Task: estimate the HSE06 with spin–orbit coupling result for InAs1−xPx (x = 0.375)/InxGa1−xAs (x = 0.875) grown on In0.875Ga0.125As(001).
Answer: conduction band lineup (In0.875Ga0.125As measured from InAs0.625P0.375) -0.174 eV, valence band lineup (InAs0.625P0.375 measured from In0.875Ga0.125As) -0.130 eV, calculated energy gap of InAs0.625P0.375 0.644 eV and calculated energy gap of In0.875Ga0.125As 0.341 eV

Task: estimate the r²SCAN result for Hf2S (P6_3/mmc).
Answer: r2SCAN work of adhesion to Mg(0001) 1.35 J m-2